First-principles data

Ni₄Sr₃BaSi₄ in I4mm, P = 4 GPa / PET-MAD-S 1.6 (machine-learned potential) / softest optical mode frequency at q = 0 (negative if unstable) 91.78 cm^-1
Hg₂Cd₃S₂Te₃ in Imm2 / LDA / cell volume per atom 29.4 A^3/atom
GaInSc₂S₆ in Pm / rVV10 (remark: doubtful) / effective mass of electrons 0.60 m_e
Al₅InAs₃P₃ in P3m1, (0001) biaxial strain, ε∥ = -3%, ε⊥ = 0 / DD-r2SCANH / theoretical minimum direct energy gap 2.451 eV
Tl2CdZnF6 in P4/mmm, +1.2% biaxial strain in the (001) plane / r2SCAN (remark: without LO-TO splitting) / highest-frequency Γ mode without LO–TO splitting 477 cm^-1
T′-CuLa₂O₄ in I4/mmm, (110) in-plane biaxial strain of +1% / PET-MAD-S 1.6 (machine-learned potential) / softest optical mode frequency at q = 0 (negative if unstable) 114.9 cm^-1
AlAgS₂ in R-3m / r2SCAN+D3(BJ)-ATM / softest optical mode frequency at q = 0 (negative if unstable) 65.92 cm^-1 / average ε∞ 6.422 / isotropically averaged refractive index n(λ → ∞) 2.534 / Δn (ne − no) 0.243 [lab value: AlAgS2 (chalcopyrite, I-42d): refractive index 2.3]
Mg₂CaSb₂ in C2/m / LDA (remark: doubtful) / effective mass of electrons 0.29 m_e
Y₃La in P-6m2 / PBEsol / density of states within about 0.2 eV of the Fermi energy 1.878 states/eV per atom / mean magnitude of the group velocity on the Fermi surface 2.202 10⁵ m/s / arithmetic mean of the Voigt and Reuss shear moduli 19.54 GPa / isotropic Young's modulus in the Voigt–Reuss–Hill (VRH) scheme 49.84 GPa / second-order elastic constant C11 61.65 GPa / second-order elastic constant C12 21.61 GPa
face-centered cubic Au, +3% axial strain in the [001] direction / r2SCAN+SOC (remark: doubtful: the k-mesh, or the interpolation on it, may be too coarse) / strain energy per atom 0.616 meV atom⁻¹
Sc2GaAl3N6 in P3m1 / PET-MAD-S 1.6 (machine-learned potential) (remark: without LO-TO splitting) / highest-frequency Γ mode without LO–TO splitting 782 cm^-1
AlBP₂ in R3m, P = 3 GPa / r2SCAN / cell volume per atom 15.6 A^3/atom
CdHg₄Te₅ in I-4m2 / LDA / formation energy per atom -0.15 eV atom⁻¹
ZnCo₂Y₃ in P4/mmm / MACE-MPA-0 (machine-learned potential) / formation energy per atom -0.22 eV atom⁻¹
IrCaGe₂ in R-3m / PBEsol+SOC / theoretical bandgap energy 0.00 eV
Li₆NBr₃ in P-3m1 / HSE06+BSE / lowest direct exciton binding energy 0.507 eV / lowest bright exciton energy 2.684 eV / n_BSE(589 nm) 2.186